* Zr4NiPt3Ge4 [Pm]: DFT (LDA) (remark: doubtful: it includes the strain energy of another functional's geometry) formation energy per atom -1.01 eV atom⁻¹
* LaNa3Se3 [R-3]: PET-OMAD-S (machine-learned potential) elastic stiffness constant C44 14.39 GPa, ν (Hill average) 0.331, speed of sound (longitudinal, polycrystalline) 3.479 km s⁻¹, vt (polycrystal) 1.747 km s⁻¹, θD from the mean sound velocity 190.4 K
* C2H4N2S2 [P2_1/c]: HISS+SOC me* 1.20 m0
* Ti4VN4 [I4/m]: DFT-PBEsol lowest zone-centre optic mode frequency (negative when imaginary) 243.0 cm⁻¹
* ScPd2Ga4 [R-3m], -1% uniaxial strain along [11-20]: HSE12s V/N 16.7 Å^3/atom
* Pd3Zn8 [C2/m]: DFT-PBEsol bulk modulus K 136 GPa
* W2C [P-31m], ε_biax = +2% in the (11-20) plane: DFT-PBEsol density of states within about 0.2 eV of the Fermi energy 0.597 states/eV per atom, E_strained − E_unstrained 18.20 meV per atom, mean in-plane normal stress in the tension-positive convention 11.57 GPa
* KSbI4 [C2/m]: PBEsol+D3 V/N 38.8 Å^3/atom
* Y2BiN2 [I4/mmm]: DFT (r2SCAN) density of states within about 0.2 eV of the Fermi energy 0.893 states/eV per atom
* C12H14N2O2Se4 [P2_1/c]: r2SCAN+D3(BJ) harmonic mean of the directional hole effective masses 4.823 m0
* NaTaF6 [P4_2/mcm]: DFT (r2SCAN) elastic stiffness constant C13 19.75 GPa, elastic stiffness constant C33 46.63 GPa, elastic stiffness constant C44 1.86 GPa, ν (Hill average) 0.410
* Mg2Zn4SeTe5 [P3m1], lattice parameters set to Cd2Zn4SeTe5 values: PET-OMat-S (machine-learned potential) bulk modulus K 36 GPa